With r²SCAN, we obtain for Ti₈O₂N₃ [R3̄m] a magnetic moment of 0.0 μB/atom. With GGA-PBEsol, we obtain for LaHg₂Bi [P4/mmm] a magnetic moment of 0.0 μB/atom. Calculations on Hf5Sn3C [P63/mcm] with r²SCAN yield a magnetic moment of 0.0 μB/atom. With r²SCAN, we obtain for NbSiSb [P4/nmm] a magnetic moment of 0.0 μB/atom. Calculations on Ca₅CdO₆ [C2/m] with r²SCAN yield a magnetic moment of 0.0 μB/atom. Calculations on SrPd₅ [P6/mmm] with r²SCAN yield a magnetic moment of 0.0 μB/atom. Calculations on Cs₂IrOCl₅ [Cmcm] with r²SCAN yield a magnetic moment of 0.0 μB/atom. With optB86b-vdW, we obtain for Ag4SnSe5 [I4/m] a magnetic moment of 0.0 μB/atom. Calculations on Hf₂Ni₃As₃ [Pnma] with r²SCAN yield a magnetic moment of 0.0 μB/atom. Calculations on Ta3FeRu2 [Cmmm] with r²SCAN (remark: the magnetic order is undecided) yield a magnetic moment of 0.3 μB/atom. Calculations on CaLa₂Se₄ [Fd3̄m] with r²SCAN+rVV10 yield a magnetic moment of 0.0 μB/atom. Calculations on Ca₂InGe₂ [P4/mbm] with r²SCAN yield a magnetic moment of 0.0 μB/atom. With r²SCAN, we obtain for CdAlSbS [Pca2₁] a magnetic moment of 0.0 μB/atom. With r²SCAN+U, we obtain for α-MnMoO4-type chromium(III) vanadate a magnetic moment of 0.0 μB/atom. Calculations on La₆MoO₁₂ [R3̄] with r²SCAN yield a magnetic moment of 0.0 μB/atom. With r²SCAN, we obtain for CrPd₂Cu [P4/mmm] a magnetic moment of 0.0 μB/atom.